Relaxed structures from a DFT study of an O vacancy near the interface of SiO2 on GaN(1-100)

They can include metastable forms and reference structures, such as a clean host or a free molecule. Learned potentials proposed many of the starting structures, and made any amorphous part.

A periodic cell (Ga80H4N80O69Si35), relaxed in HSE06:
268
Lattice="12.7344 0 0 0 10.3688 0 -0.7418 0.9081 25.2844" pbc="T T T"
N 10.88 4.7 0.412
Ga 10.902 2.729 0.604
N 4.555 4.826 0.615
Ga 1.389 8.043 0.603
N 1.463 10.034 0.606
Ga 1.403 2.79 0.697
N 7.692 4.602 0.685
N 1.387 4.743 0.675
Ga 10.925 7.932 0.656
Ga 7.731 8.013 0.698
N 10.85 9.889 0.668
Ga 4.588 2.872 0.81
Ga 4.545 8.043 0.795
N 4.623 10.002 0.832
Ga 7.728 2.693 0.947
N 7.699 9.984 0.909
Ga 12.521 0.237 1.506
Ga 9.323 5.358 1.535
Ga 12.473 5.422 1.469
N 12.509 2.188 1.584
Ga 6.155 5.419 1.638
Ga 2.961 5.475 1.594
N 9.334 7.308 1.629
N 12.545 7.374 1.587
Ga 9.345 0.211 1.734
Ga 2.988 0.275 1.696
N 2.98 2.226 1.694
N 9.401 2.156 1.734
N 2.915 7.418 1.674
N 6.151 7.362 1.685
Ga 6.147 0.26 1.841
N 6.111 2.199 1.84
Ga 12.515 2.823 3.423
N 2.974 4.808 3.437
N 9.349 4.774 3.414
N 12.507 4.786 3.352
Ga 12.535 8.005 3.425
N 12.534 9.97 3.383
Ga 9.376 2.822 3.527
Ga 2.971 2.851 3.511
N 6.154 4.8 3.488
Ga 2.944 8.021 3.503
Ga 6.159 7.994 3.523
Ga 9.352 7.968 3.467
N 9.356 9.927 3.534
N 2.971 9.98 3.505
Ga 6.153 2.85 3.612
N 6.154 9.945 3.616
Ga 1.355 5.428 4.343
Ga 10.948 5.418 4.346
Ga 1.359 0.248 4.378
Ga 10.969 0.222 4.387
N 1.361 2.206 4.39
N 10.967 2.181 4.419
Ga 4.552 5.44 4.402
Ga 7.771 5.42 4.388
N 1.359 7.38 4.416
N 4.542 7.386 4.428
N 7.765 7.365 4.423
N 10.96 7.369 4.391
Ga 4.545 0.245 4.463
Ga 7.775 0.226 4.46
N 4.542 2.201 4.466
N 7.78 2.187 4.455
Ga 1.374 2.837 6.229
Ga 10.955 2.831 6.245
N 1.375 4.794 6.199
N 4.572 4.797 6.243
N 7.777 4.786 6.233
N 10.95 4.788 6.203
Ga 10.966 8.009 6.235
N 1.379 9.976 6.221
N 10.965 9.964 6.23
Ga 4.563 2.842 6.282
Ga 7.781 2.832 6.278
Ga 1.38 8.018 6.253
Ga 4.556 8.018 6.269
Ga 7.77 8.009 6.26
N 4.556 9.969 6.281
N 7.773 9.962 6.284
Ga 2.965 5.434 7.143
N -0.202 2.196 7.173
N 2.96 2.199 7.161
N 6.176 2.197 7.17
N 9.374 2.195 7.194
Ga -0.205 5.428 7.154
Ga 6.181 5.428 7.152
Ga 9.372 5.421 7.158
N -0.189 7.381 7.209
N 2.962 7.387 7.205
N 6.16 7.379 7.169
N 9.377 7.374 7.161
Ga -0.194 10.607 7.166
Ga 2.959 10.612 7.17
Ga 6.163 10.608 7.166
Ga 9.378 10.606 7.164
Ga -0.202 2.841 9
Ga 2.977 2.841 8.984
Ga 6.189 2.843 8.996
Ga 9.373 2.836 9.034
N -0.2 4.799 9.002
N 2.978 4.8 8.978
N 6.198 4.796 8.994
N 9.381 4.787 9.004
Ga 6.162 8.018 9.006
Ga 9.39 8.018 8.991
N -0.187 9.97 9
N 2.971 9.976 9
N 6.164 9.969 8.989
N 9.377 9.975 8.997
Ga -0.165 8.02 9.062
Ga 2.972 8.029 9.06
N 1.388 2.187 9.893
N 4.588 2.191 9.872
Ga 4.588 5.444 9.876
Ga 7.796 5.409 9.941
Ga 1.394 5.46 9.914
N 7.784 7.362 9.862
Ga 1.395 10.588 9.948
Ga 4.569 10.598 9.911
Ga 7.759 10.625 9.877
Ga 10.967 10.615 9.923
N 7.767 2.213 9.953
N 10.962 2.208 9.973
Ga 10.951 5.415 9.967
N 4.568 7.395 9.978
N 10.97 7.372 9.961
N 1.417 7.407 10.084
Ga 7.796 8.032 11.649
Ga 1.405 2.876 11.675
Ga 4.593 2.852 11.67
N 1.396 4.841 11.725
N 4.606 4.808 11.679
N 4.553 9.968 11.732
N 7.747 9.978 11.674
N 10.974 9.965 11.74
Ga 7.754 2.839 11.81
Ga 10.982 2.855 11.82
N 7.829 4.781 11.802
N 10.941 4.803 11.828
Ga 4.598 8.032 11.839
Ga 10.975 8.015 11.782
N 1.403 9.951 11.774
Ga 1.431 8.03 12.015
N 2.995 2.246 12.541
Ga 3.023 5.426 12.64
N 6.269 7.333 12.606
Ga 9.345 10.585 12.599
N 6.138 2.142 12.716
N 9.369 2.15 12.658
N -0.129 2.164 12.704
Ga 6.187 5.375 12.66
N 9.339 7.419 12.659
Ga 6.161 10.545 12.664
Ga -0.179 10.562 12.721
Ga 2.987 10.631 12.727
Ga -0.176 5.394 12.752
Ga 9.374 5.436 12.847
N -0.223 7.345 12.911
N 3.118 7.383 13.083
H 9.365 2.424 13.64
Si 3 2.9 14.177
O 6.115 4.398 14.196
O 3.031 4.483 14.153
O 6.108 9.532 14.181
O 9.166 9.775 14.192
H 2.888 10.309 14.209
Si 0.143 2.823 14.319
Si 5.854 2.831 14.33
O -0.075 4.4 14.264
Si 6.381 7.962 14.252
Si 9.222 8.184 14.26
O -0.231 9.629 14.288
Si 12.153 8.088 14.518
O 9.489 4.997 14.627
O 1.626 2.386 14.847
O 4.369 2.365 14.828
O 5.212 7.069 14.927
Si 3.64 7.492 14.859
O 7.835 7.598 14.887
O 10.61 7.755 14.938
O 11.887 2.042 15.299
O 6.777 2.118 15.414
O 3.711 8.929 15.642
O 2.813 6.492 15.812
O 0.152 7.393 15.763
Si 9.507 4.712 16.214
O 8.259 3.793 16.621
O 10.831 3.906 16.701
Si 11.544 2.467 16.828
Si 7.277 2.577 16.875
Si 3.871 9.189 17.248
O 10.594 1.232 17.276
O 9.429 5.946 17.258
O 7.968 1.239 17.416
Si 2.748 6.456 17.442
Si 0.05 7.58 17.381
O 0.337 9.154 17.607
O 2.744 10.304 17.568
O 1.215 6.6 17.929
O 3.583 7.748 17.936
O 6.196 3.044 17.975
O 5.25 9.648 17.975
O 3.398 5.146 18.107
Si 9.322 1.075 18.237
O 11.426 7.239 18.157
Si 1.406 10.02 18.436
Si 0.267 2.532 18.647
Si 10.04 6.549 18.625
O 1.53 3.514 18.767
O 0.768 1.023 18.928
O 9.296 9.995 18.875
Si 2.962 4.055 19.229
O 8.905 7.533 19.203
O 9.409 2.251 19.348
O 4.039 2.866 19.32
Si 5.629 2.63 19.433
Si 5.613 9.9 19.561
O 1.84 9.113 19.672
O 5.921 1.093 19.768
O 11.96 2.956 19.815
O 10.361 5.588 19.912
Si 8.599 8.952 19.874
O 6.986 9.134 19.991
Si 10.584 2.418 20.456
O 4.336 9.531 20.512
O 6.313 3.451 20.657
O 2.93 4.7 20.715
Si 2.91 8.798 20.815
O 3.229 7.235 20.866
O 10.872 0.946 21.019
O 8.089 5.335 21.145
O 5.352 5.778 21.189
Si 9.694 5.092 21.312
O 9.405 9.119 21.285
O 10.041 3.519 21.496
Si 6.606 4.792 21.504
Si 3.75 5.863 21.47
O 12.059 9.011 21.778
Si 10.712 9.93 21.829
O 2.067 9.162 22.136
O 10.296 5.784 22.684
Si 0.59 9.304 22.786
O 6.638 4.667 23.13
O 3.408 5.792 23.069
O 0.328 10.889 23.114
O 10.55 10.417 23.355
O 8.222 11.04 23.842
O 2.635 0.893 23.857
O 8.236 6.577 23.941
O 5.436 11.075 23.898
Si 9.843 6.461 24.095
O 5.591 6.789 24.104
O 0.547 8.445 24.148
Si 6.862 5.827 24.23
Si 9.751 1.033 24.31
Si 1.102 1.293 24.269
Si 4 6.599 24.335
O 10.096 2.594 24.383
O 0.797 2.854 24.379
O 10.402 7.916 24.376
Si 4.037 1.298 24.511
O 3.457 8.081 24.518
H 7.017 8.712 24.469
Si 6.869 1.172 24.552
O 4.084 2.89 24.556
O 6.967 2.744 24.665
H 0.679 5.981 24.993

A periodic cell (Ga160H8N160O139Si70, charge +2), relaxed in HSE06:
537
Lattice="12.7344 10.3688 0 -12.7344 10.3688 0 -0.7418 0.9081 25.2844" pbc="T T T"
N -1.835 4.717 0.421
N -1.851 15.092 0.415
Ga -1.831 2.738 0.598
N 4.563 4.823 0.631
Ga 1.385 8.046 0.616
N 10.852 9.893 0.633
N -11.273 10.026 0.591
N 1.457 10.035 0.605
Ga -1.838 13.114 0.611
N 4.573 15.188 0.612
Ga 1.386 18.405 0.611
Ga 1.404 2.79 0.683
N -5.014 4.605 0.688
N 1.391 4.743 0.674
Ga -4.999 8.016 0.702
Ga -1.808 7.958 0.684
Ga 7.725 8.013 0.703
N -1.889 9.909 0.668
Ga 1.4 13.158 0.692
N -5.035 14.982 0.7
N 1.389 15.112 0.672
Ga -1.814 18.306 0.665
Ga -8.185 8.035 0.783
Ga 4.54 8.044 0.798
N -8.115 9.997 0.823
N 4.618 10.001 0.828
Ga -8.145 13.236 0.811
Ga 4.59 13.233 0.804
N -5.039 9.985 0.91
N 7.696 9.983 0.904
Ga 7.729 13.059 0.94
Ga -5.011 13.066 0.95
Ga -0.215 0.239 1.496
Ga -0.249 5.43 1.484
Ga -0.217 10.616 1.51
Ga -0.256 15.791 1.478
N -0.224 2.188 1.567
Ga -6.567 5.416 1.641
Ga -3.398 5.368 1.551
Ga 2.962 5.475 1.602
N -3.398 7.316 1.637
N -0.189 7.382 1.601
N -0.229 12.565 1.582
Ga -3.409 15.735 1.553
Ga 2.968 15.837 1.587
N -3.402 17.683 1.63
N -0.192 17.745 1.585
Ga 6.156 5.42 1.659
N -6.582 7.359 1.679
N 2.913 7.416 1.675
N 6.146 7.362 1.687
Ga -9.747 10.64 1.691
Ga -3.396 10.59 1.738
Ga 2.983 10.644 1.695
Ga 9.344 10.581 1.722
N -3.339 12.536 1.737
N 9.404 12.525 1.72
N -9.759 12.591 1.683
N 2.978 12.595 1.686
N 2.919 17.781 1.659
Ga -6.592 10.627 1.84
Ga 6.142 10.628 1.838
N -6.628 12.567 1.84
N 6.112 12.568 1.831
Ga -0.223 2.822 3.414
N -3.387 4.774 3.417
N -0.23 4.785 3.354
N 2.968 4.804 3.439
Ga -0.204 8.01 3.436
N -0.209 9.975 3.385
Ga -0.227 13.193 3.425
N -3.392 15.145 3.424
N -0.234 15.156 3.354
N 2.97 15.175 3.429
Ga -0.205 18.372 3.425
N -0.207 20.338 3.368
Ga -3.364 2.82 3.518
Ga 2.964 2.848 3.505
Ga -9.793 8.017 3.494
Ga -6.581 7.993 3.52
Ga -3.389 7.974 3.475
Ga 2.938 8.021 3.505
Ga 6.15 7.993 3.526
Ga 9.344 7.968 3.47
N -3.388 9.932 3.536
N 9.351 9.927 3.521
N -9.77 9.975 3.495
N 2.962 9.979 3.502
Ga -3.37 13.193 3.535
Ga 2.964 13.219 3.505
N -6.588 15.165 3.498
N 6.151 15.166 3.484
N -6.589 9.943 3.612
N 6.145 9.944 3.609
Ga -6.591 13.216 3.615
Ga 6.147 13.216 3.604
Ga -1.79 5.42 4.347
Ga 1.351 5.426 4.345
Ga 1.352 15.793 4.34
N -1.773 2.178 4.405
N 1.354 2.201 4.38
Ga -4.97 5.42 4.386
Ga 4.542 5.437 4.408
N -8.198 7.383 4.421
N -4.978 7.364 4.422
N -1.781 7.37 4.394
N 1.354 7.378 4.419
N 4.534 7.382 4.428
N 7.756 7.363 4.421
Ga -11.382 10.613 4.368
Ga -1.775 10.594 4.39
Ga 1.351 10.618 4.377
Ga 7.767 10.592 4.449
Ga 10.962 10.589 4.376
N -1.777 12.552 4.421
N 1.355 12.574 4.385
N 7.774 12.553 4.441
Ga -4.973 15.787 4.398
Ga -1.793 15.786 4.352
Ga 4.546 15.806 4.396
N -1.78 17.736 4.387
N 1.355 17.746 4.407
Ga -8.198 10.611 4.459
Ga -4.971 10.595 4.462
Ga 4.537 10.612 4.458
N -8.203 12.566 4.465
N -4.966 12.555 4.46
N 4.535 12.567 4.456
Ga -1.792 2.828 6.229
Ga 1.363 2.833 6.218
N -4.974 4.784 6.228
N -1.797 4.785 6.199
N 1.364 4.789 6.197
N 4.554 4.792 6.248
Ga -1.781 8.01 6.237
N -11.365 9.97 6.21
N -1.785 9.964 6.233
N 1.366 9.973 6.219
N 10.952 9.959 6.217
Ga -1.795 13.197 6.249
Ga 1.363 13.203 6.224
N -4.978 15.151 6.242
N -1.798 15.153 6.207
N 1.366 15.159 6.195
N 4.559 15.162 6.236
Ga -1.78 18.372 6.23
Ga 1.371 18.382 6.245
Ga -8.19 8.014 6.263
Ga -4.98 8.01 6.258
Ga 1.37 8.017 6.254
Ga 4.542 8.013 6.268
Ga 7.754 8.004 6.257
N -8.191 9.965 6.276
N -4.979 9.962 6.286
N 4.542 9.964 6.275
N 7.757 9.957 6.272
Ga -8.187 13.207 6.282
Ga -4.973 13.197 6.285
Ga 4.55 13.208 6.27
Ga 7.766 13.198 6.263
Ga -3.379 5.422 7.145
Ga -0.217 5.427 7.145
Ga 2.948 5.429 7.146
Ga 9.363 10.6 7.145
Ga -0.214 15.791 7.15
Ga 2.954 15.798 7.139
Ga 6.164 15.795 7.145
Ga -0.206 20.97 7.148
N -0.215 2.189 7.154
N -6.589 7.377 7.167
N -3.372 7.374 7.158
N -0.201 7.379 7.207
N 2.95 7.382 7.208
N 6.145 7.373 7.168
Ga -9.788 10.606 7.162
Ga -6.589 10.606 7.168
Ga -3.373 10.606 7.165
Ga -0.207 10.605 7.163
Ga 2.946 10.607 7.164
Ga 6.149 10.602 7.155
N -9.79 12.562 7.159
N -6.58 12.564 7.182
N -3.38 12.562 7.198
N -0.213 12.561 7.169
N 2.951 12.563 7.153
N 6.162 12.561 7.157
N 9.358 12.558 7.172
Ga -6.576 15.79 7.16
Ga -3.38 15.784 7.159
N -3.371 17.737 7.153
N -0.199 17.744 7.199
N 2.952 17.751 7.201
Ga -0.222 2.837 8.973
N -3.38 4.785 8.99
N -0.22 4.793 8.992
N 2.948 4.793 8.985
Ga -6.592 8.018 9.001
Ga -3.365 8.021 8.984
Ga 6.14 8.009 9.002
N -9.779 9.969 8.994
N -6.595 9.969 8.994
N -3.381 9.977 9.001
N -0.203 9.968 8.999
N 2.955 9.969 8.995
N 6.144 9.96 8.979
N 9.354 9.966 8.978
Ga -9.782 13.204 8.98
Ga -6.58 13.206 9.011
Ga -3.391 13.2 9.038
Ga -0.216 13.203 8.994
Ga 2.967 13.204 8.972
Ga 6.167 13.208 8.978
Ga 9.346 13.204 9.002
N -6.574 15.159 9.007
N -3.382 15.15 9.009
N -0.212 15.16 9
N 2.964 15.163 8.979
N 6.174 15.161 8.988
Ga -3.366 18.377 8.978
Ga -0.179 18.38 9.046
N -0.203 20.33 8.982
Ga -0.18 8.019 9.056
Ga 2.955 8.022 9.059
Ga 2.958 18.391 9.052
N -1.8 2.198 9.929
N 1.358 2.179 9.88
Ga -4.964 5.413 9.92
Ga -1.804 5.419 9.936
Ga 4.549 5.434 9.892
Ga 1.365 5.454 9.916
N -4.971 7.364 9.861
N 7.763 7.352 9.856
Ga -11.359 10.58 9.926
Ga -8.189 10.595 9.915
Ga -5.001 10.628 9.879
Ga -1.785 10.614 9.916
Ga 1.382 10.583 9.941
Ga 4.552 10.591 9.9
Ga 7.739 10.617 9.854
Ga 10.945 10.605 9.886
N -8.183 12.557 9.897
N 1.382 12.55 9.881
N 4.576 12.553 9.871
N 7.745 12.575 9.931
Ga -4.972 15.767 9.941
Ga 1.381 15.818 9.914
Ga 4.569 15.808 9.879
N -1.781 17.73 9.942
N -8.182 7.39 9.98
N -1.783 7.372 9.951
N 4.548 7.385 9.984
N -5 12.584 9.972
N -1.793 12.574 9.961
Ga -1.8 15.775 9.952
N 1.399 7.4 10.086
N 1.401 17.765 10.075
Ga -4.966 8.045 11.64
Ga 7.771 8.026 11.633
Ga -1.801 2.852 11.75
Ga 1.355 2.872 11.653
N 1.348 4.833 11.734
N 4.541 4.802 11.707
N -8.211 9.963 11.742
N -5.019 9.988 11.682
N -1.778 9.966 11.738
N 4.537 9.957 11.723
N 7.726 9.971 11.655
N 10.945 9.951 11.704
Ga -8.209 13.212 11.699
Ga 1.408 13.239 11.658
Ga 4.579 13.215 11.665
N 1.385 15.205 11.735
N 4.589 15.17 11.69
N -4.935 4.779 11.786
N -1.83 4.797 11.794
Ga -8.152 8.026 11.835
Ga -1.775 8.02 11.765
Ga 4.577 8.021 11.838
N -11.355 9.932 11.751
N 1.391 9.94 11.769
Ga -5.03 13.202 11.834
Ga -1.776 13.219 11.799
Ga 7.725 13.206 11.773
N -4.957 15.147 11.814
N -1.817 15.17 11.815
Ga -1.778 18.372 11.752
Ga 1.409 8.02 12.009
Ga 1.414 18.38 11.991
N 2.994 12.601 12.545
N -0.197 2.139 12.645
N -6.48 7.329 12.613
N 6.252 7.336 12.615
N -3.414 7.439 12.644
Ga 6.143 10.537 12.636
Ga -3.41 10.591 12.592
Ga 9.324 10.574 12.56
N -0.13 12.527 12.644
N 9.336 12.51 12.609
N -9.828 12.595 12.565
N -3.412 17.801 12.643
Ga -0.226 5.371 12.748
Ga 2.97 5.41 12.686
Ga -6.606 10.549 12.677
Ga -9.788 10.609 12.721
Ga -0.192 10.555 12.71
Ga 2.972 10.616 12.717
N -3.393 12.524 12.653
N 6.132 12.499 12.719
Ga -6.598 15.742 12.671
Ga 6.168 15.738 12.662
Ga 3.006 15.778 12.662
Ga -0.209 20.905 12.663
Ga -3.387 5.468 12.773
N -6.667 12.512 12.761
Ga -0.201 15.745 12.752
Ga -3.391 15.814 12.803
N -0.248 7.322 12.901
N -0.241 17.707 12.897
N 3.108 7.381 13.11
N 3.107 17.748 13.087
H -3.367 12.788 13.638
H 9.341 12.801 13.582
O 2.777 4.444 14.184
Si 6.386 7.987 14.247
Si -3.521 8.195 14.248
O -6.641 9.529 14.194
O 6.121 9.561 14.182
O -3.582 9.785 14.19
O 9.184 9.797 14.184
H -9.91 10.285 14.204
H 2.895 10.293 14.201
Si -9.913 13.228 14.203
Si 2.99 13.235 14.186
O 6.128 14.744 14.204
O -6.8 14.779 14.205
O 3.03 14.82 14.174
Si -3.512 18.565 14.239
Si -0.041 2.765 14.259
O -0.283 4.334 14.264
Si -6.361 7.962 14.253
O -0.212 9.602 14.277
Si 0.115 13.156 14.265
Si 5.856 13.18 14.324
O -0.116 14.736 14.264
O -0.261 20.015 14.263
Si -7.026 13.209 14.363
Si -0.587 8.069 14.502
Si -0.594 18.467 14.484
O -3.248 5.104 14.584
O -3.278 15.431 14.584
O 1.591 12.714 14.812
O 4.382 12.714 14.848
Si 3.632 17.877 14.847
O 1.411 2.321 14.866
O -7.533 7.076 14.941
Si 3.651 7.534 14.87
O -4.903 7.6 14.889
O 7.84 7.631 14.89
O -2.134 7.768 14.937
O -8.523 12.743 14.859
O -2.13 18.142 14.934
O 5.222 7.122 14.957
O -1.236 1.947 15.078
O -0.978 12.325 15.102
O 6.856 12.493 15.421
O -6.125 12.531 15.491
O 0.146 7.326 15.732
O -9.026 8.942 15.659
O 3.702 8.962 15.691
O 0.156 17.798 15.739
O 2.874 6.494 15.826
O 2.792 16.881 15.795
Si -3.383 15.096 16.146
Si -3.294 4.919 16.16
Si -2.025 2.279 16.4
O -4.697 4.192 16.549
O -4.847 14.531 16.498
O -2.114 3.837 16.628
Si -1.324 12.72 16.62
O -2.347 13.935 16.567
Si 7.561 13.068 16.72
O 9.037 12.14 16.77
Si -5.473 13.106 16.843
O -4.464 11.924 17.191
O -3.141 16.262 17.24
O -3.15 6.054 17.272
Si 0.141 7.572 17.339
Si -8.817 9.171 17.256
Si 3.908 9.216 17.291
Si 0.062 17.98 17.346
Si 2.828 6.465 17.446
O -1.926 11.429 17.377
O 0.028 13.198 17.356
Si 2.733 16.827 17.417
O 0.475 9.138 17.49
O -9.931 10.306 17.647
O 11.141 11.685 17.645
O 0.373 19.565 17.58
O 2.806 10.335 17.688
O 1.284 6.568 17.907
O -9.148 7.734 17.933
O 1.205 16.993 17.915
O 3.659 7.75 17.96
O -7.444 9.615 18
O 5.285 9.706 18.027
O 3.473 5.136 18.115
O 6.924 12.806 18.143
O -6.436 13.361 18.102
O 3.356 15.503 18.057
O -1.179 7.308 18.209
Si -3.308 11.537 18.207
O -1.286 17.715 18.16
Si 9.62 11.525 18.276
Si -11.256 9.921 18.464
Si 1.433 9.973 18.467
O 8.973 10.157 18.638
Si -2.643 16.955 18.594
Si -2.571 6.651 18.662
O 1.675 3.456 18.854
O -3.69 10.154 18.874
Si 0.523 12.856 18.852
O 0.706 11.271 19.029
O 4.563 13.438 18.985
O -3.793 18.003 19.041
O -11.91 11.302 19.081
O 1.934 13.544 19.07
O -3.711 7.633 19.201
Si 3.274 14.375 19.207
Si 0.584 2.443 19.255
Si 3.147 4.076 19.273
O -3.135 12.73 19.286
O 9.476 12.694 19.359
O -8.595 13.204 19.382
Si -7 12.929 19.535
Si 5.983 12.907 19.484
Si -7.108 9.831 19.599
Si 5.584 9.876 19.637
O 1.818 8.985 19.66
O 1.839 19.357 19.685
O -0.718 3.052 19.837
Si 8.556 9.001 19.752
O -6.758 11.382 19.839
O -2.26 5.652 19.929
Si -4.154 9.012 19.89
O -0.584 13.367 19.901
O -2.356 16.067 19.929
O -5.775 9.015 20.047
O 6.966 9.08 20.002
O 5.904 11.409 20.022
Si -2.122 2.488 20.514
O -8.418 9.492 20.512
O 4.296 9.48 20.533
Si -2.01 12.843 20.451
O 6.603 13.831 20.654
O 3.285 14.943 20.713
O 2.989 4.667 20.755
Si -9.805 8.702 20.835
Si 2.877 8.731 20.831
O -6.352 13.747 20.77
O 3.251 7.181 20.892
O 10.995 11.363 20.92
O 3.292 17.519 20.862
O -1.802 11.347 20.985
O 9.469 9.263 21.067
O -4.608 15.693 21.139
O -4.517 5.441 21.154
O 5.393 5.724 21.201
O 5.526 16.181 21.192
Si -2.93 5.203 21.346
O -3.323 9.205 21.27
Si -2.996 15.5 21.319
O -2.61 3.601 21.524
Si 3.804 5.84 21.527
O -2.584 13.943 21.475
Si 6.768 15.195 21.521
Si 3.922 16.194 21.486
Si -6.07 15.133 21.552
O -0.662 19.396 21.745
O -0.692 9.013 21.786
Si -2.002 9.984 21.825
Si -1.979 20.343 21.768
O -10.665 9.096 22.131
O 2.04 9.12 22.137
O -2.333 5.85 22.719
O -2.424 16.199 22.692
Si 0.571 9.291 22.802
Si 0.598 19.654 22.787
O 3.433 5.759 23.104
O -12.385 10.881 23.082
O 0.33 10.879 23.112
O 6.767 15.038 23.132
O 3.511 16.121 23.059
O -6.039 15.046 23.167
O -2.179 10.48 23.34
O 10.522 10.501 23.252
O -4.517 11.048 23.842
O 8.208 11.039 23.828
O -10.097 11.251 23.839
O -4.449 6.6 23.939
O -7.302 11.073 23.891
O 5.426 11.066 23.89
O 2.629 11.252 23.851
O -4.49 16.982 23.95
Si -2.846 6.504 24.132
O -7.1 6.775 24.096
O 5.597 6.79 24.101
Si -2.883 16.861 24.11
O 0.533 18.808 24.146
Si -5.814 5.839 24.244
O 0.538 8.434 24.161
Si -2.994 11.429 24.315
Si 9.732 11.419 24.293
Si -11.627 11.649 24.266
Si 1.099 11.657 24.27
Si -5.853 16.221 24.258
Si 4.044 16.952 24.341
O -2.659 2.612 24.361
O 0.787 2.841 24.358
Si 4.012 6.595 24.366
O -2.31 7.966 24.396
O -2.667 12.994 24.383
O 0.79 13.218 24.373
O -2.334 18.329 24.361
O -9.251 8.062 24.499
O 3.456 8.073 24.52
H -5.709 8.714 24.473
H 7.007 8.718 24.473
Si -8.699 11.664 24.508
Si 4.029 11.661 24.507
O -8.67 13.257 24.549
O 4.076 13.254 24.546
Si -5.873 11.539 24.556
Si 6.854 11.533 24.55
O -5.793 13.111 24.671
O 6.947 13.106 24.658
H 0.681 5.997 24.997
H 0.675 16.35 24.99
